DFT results

Crystal; Space group; Theory; Result
In1 Mg4 Pd2; P63/mmc; r²SCAN; "palladium 4d occupation number per atom 9.7; centroid of the occupied Pd 4d PDOS (E_F = 0) -2.93 eV; indium 5s occupation number per atom 1.6; centroid of the occupied In 5s PDOS (E_F = 0) -5.70 eV; indium 5p occupation number per atom 3.5; centroid of the occupied In 5p PDOS (E_F = 0) -2.48 eV"
Ge8 S1 Se7; P-1; r²SCAN+rVV10; "germanium 4s occupation number per atom 1.8; occupied Ge 4s band center relative to the valence band maximum -6.91 eV; germanium 4p occupation number per atom 2.0; selenium 4p occupation number per atom 4.3; occupied Se 4p band center relative to the valence band maximum -3.16 eV; sulfur 3p occupation number per atom 4.4"
Ba3 Ge4 In4; Immm; r²SCAN; "barium 5p occupation number per atom 5.9; centroid of the occupied Ba 5p PDOS (E_F = 0) -14.08 eV; indium 5s occupation number per atom 1.3; centroid of the occupied In 5s PDOS (E_F = 0) -5.24 eV; indium 5p occupation number per atom 2.0; centroid of the occupied In 5p PDOS (E_F = 0) -3.58 eV"
Ag6 Al1 F8; P-3m1; r²SCAN; "silver 4d occupation number per atom 9.9; centroid of the occupied Ag 4d PDOS (E_F = 0) -3.11 eV; aluminum 3p occupation number per atom 0.5; centroid of the occupied Al 3p PDOS (E_F = 0) -6.52 eV; fluorine 2p occupation number per atom 5.7; centroid of the occupied F 2p PDOS (E_F = 0) -5.31 eV"
Fe1 Ga3 Mn2; Cmce; r²SCAN; "manganese 3d occupation number per atom 5.7; centroid of the occupied Mn 3d PDOS (E_F = 0) -2.59 eV; iron 3d occupation number per atom 6.8; centroid of the occupied Fe 3d PDOS (E_F = 0) -2.64 eV; gallium 4s occupation number per atom 1.1; centroid of the occupied Ga 4s PDOS (E_F = 0) -7.38 eV"
Al3 Ca2 H3 O8; Cmce; r²SCAN; "aluminum 3p occupation number per atom 0.7; occupied Al 3p band center relative to the valence band maximum -2.84 eV; oxygen 2p occupation number per atom 5.2; occupied O 2p band center relative to the valence band maximum -1.96 eV; hydrogen 1s occupation number per atom 0.3; occupied H 1s band center relative to the valence band maximum -5.29 eV"
Mg3 Sc1 Zn8; P3m1; r²SCAN; "scandium 3d occupation number per atom 2.4; centroid of the occupied Sc 3d PDOS (E_F = 0) -1.68 eV; zinc 3d occupation number per atom 10; centroid of the occupied Zn 3d PDOS (E_F = 0) -7.78 eV"
Ni2 Pd2 Sb4 Zr3; Pm; r²SCAN; "antimony 5s occupation number per atom 1.5; centroid of the occupied Sb 5s PDOS (E_F = 0) -10.35 eV; antimony 5p occupation number per atom 3.6; centroid of the occupied Sb 5p PDOS (E_F = 0) -3.77 eV"
O12 Pt1 Sr4 Ti3; P4/m; r²SCAN; "platinum 5d occupation number per atom 7.5; occupied Pt 5d band center relative to the valence band maximum -4.18 eV; titanium 3d occupation number per atom 2.0; occupied Ti 3d band center relative to the valence band maximum -3.88 eV; oxygen 2p occupation number per atom 5.1; occupied O 2p band center relative to the valence band maximum -2.94 eV"
Ba4 Bi1 S2; Cmcm; r²SCAN+rVV10; "sulfur 3p occupation number per atom 5.5; centroid of the occupied S 3p PDOS (E_F = 0) -3.62 eV"
F4 Sn1 Zn1; C2/c; r²SCAN; "zinc 3d occupation number per atom 10; occupied Zn 3d band center relative to the valence band maximum -4.52 eV; tin 5s occupation number per atom 1.9; occupied Sn 5s band center relative to the valence band maximum -3.38 eV; tin 5p occupation number per atom 0.7; occupied Sn 5p band center relative to the valence band maximum -4.57 eV"
As2 Ga1 In2 Ni7; C2/m; r²SCAN; "gallium 4s occupation number per atom 1.3; centroid of the occupied Ga 4s PDOS (E_F = 0) -7.64 eV; gallium 4p occupation number per atom 2.6; centroid of the occupied Ga 4p PDOS (E_F = 0) -4.10 eV; arsenic 4s occupation number per atom 1.7; centroid of the occupied As 4s PDOS (E_F = 0) -11.63 eV"